Within RPA on RPBE's orbitals, for r2SCAN's lowest face, CsCl-type ruthenium monosilicide is found to have a surface formation energy calculated within the random-phase approximation (RPA) of 2.00 J m⁻².

Within r2SCAN+rVV10, Ga2AlAsTe3 in Pc is found to have a magnetic moment per atom of 0.0 Bohr magnetons per atom.